First-principles data

| Compound | Space group | System | Theory | Result |
|---|---|---|---|---|
| Co2AuCu2In | P3m1 | pressurized to 4 GPa | r²SCAN-L | magnetization M 0.38 Bohr magnetons per atom |
| Rn | Im-3m | - | r²SCAN+D3(BJ) | calculated band gap E_g 5.54 eV |
| MgHgSeTe | P3m1 | - | DFT (r2SCAN) | density 5.738 g/cm3; ⟨d_NN⟩ 2.684 Å; a-axis lattice constant 4.469 Å; c-axis length 21.66 Å; average of the 4 shortest interatomic distances from the Mg site 2.704 Å |
| In2CS | I-42d | +4.5% [110] uniaxial strain | DFT (r2SCAN) | calculated minimum direct energy gap 0.786 eV |